Computed values

| formula | symmetry | case | method | remark | result |
|---|---|---|---|---|---|
| C1 Ge1 Pb1 | P-3m1 | (11-20) facet, 3.9 Å film | r²SCAN | - | VBM depth below vacuum 4.57 eV |
| C3 Ge1 Si4 | Pmm2 | N dopant on a C site (N<sub>C</sub>) (site 2 of 2), 1 in 12 | LDA | doubtful: it includes the strain energy of another functional's geometry | substitution energy E<sub>sub</sub> -1.83 eV |
| Co2 Rb1 Se2 | I4/mmm | (1 0 1) facet, 11.0 Å film | PBEsol | - | WF 3.71 eV |
| Co3 Ni1 Pd1 | R3m | (11-20) facet, 7.6 Å film | HSE06 | doubtful: it includes the strain energy of another functional's geometry | surface energy σ 1.37 J m-2 |
| In1 Nb1 V4 | F-43m | neutral Nb antisite on the In site (Nb<sub>In</sub>), 24-atom cell | HSE06 | - | average DOS within approximately ±0.4 eV of the Fermi level 0.829 states/eV per atom |
| Au1 Bi1 Mg2 Pd4 | R-3m | (11-20) facet, 11.3 Å film | AM05 | doubtful: it includes the strain energy of another functional's geometry | surface energy σ 1.08 J m-2 |
| MgRhSb | F-43m | (110) surface, 10.9 Å film | HISS | - | average DOS within approximately ±0.2 eV of the Fermi level 0.541 states/eV per atom |
| Co1 Ga1 Zr4 | P4/mcc | neutral Co monovacancy (V<sub>Co</sub>), 24-atom cell, from the pure elements | BEEF-vdW | doubtful: it includes the strain energy of another functional's geometry | formation enthalpy 1.91 eV |
| C3 Si5 | P3m1 | neutral C antisite on the Si site (C<sub>Si</sub>) (site 5 of 5), 32-atom cell, Si-rich | SCAN | doubtful: it includes the strain energy of another functional's geometry | formation enthalpy 3.86 eV |
| Fe5 S4 | I4/m | - | MS1 | - | theoretical E<sub>g</sub> 0.00 eV |
| ordered Zr<sub>0.5</sub>Ti<sub>0.5</sub>N | P3m1 | C dopant on a N site (C<sub>N</sub>) (site 2 of 6), 5.56% C | r²SCAN | - | average DOS within approximately ±0.4 eV of the Fermi level 0.350 states/eV per atom |
| ordered Sc<sub>0.5</sub>In<sub>0.5</sub>N | Pmc2<sub>1</sub> | - | PET-OMAD-S (machine-learned potential) | - | compression modulus 136 GPa |
| C2 Si1 Ti1 | P-4m2 | neutral Ti antisite on the Si site (Ti<sub>Si</sub>), 32-atom cell, from the pure elements | PBEsol | - | formation enthalpy 0.45 eV |
| Ni2 P1 Te2 | P6<sub>3</sub>/mmc | - | r²SCAN+rVV10 | - | theoretical E<sub>g</sub> 0.00 eV |
| LaNbO<sub>4</sub> (lanthanum niobate) | I4<sub>1</sub>/a | Ce dopant on a La site (Ce<sub>La</sub>), 25% Ce | PBEsol | - | total magnetic moment per cell 1 Bohr magnetons; maximum spin magnetic moment on a single atom 0.893 Bohr magnetons |
| Fe4 Ni7 Pt3 | P4/mmm | Li dopant on a Ni site (Li<sub>Ni</sub>) (site 4 of 4), 7.14% Li | PBEsol | - | a-axis length 2.605 Å; cell length c 24.41 Å; doped-site bond distance d<sub>avg</sub>, averaged over the 12 nearest neighbours 2.523 Å; per-atom volume change ΔV/V<sub>0</sub> 0.279 % |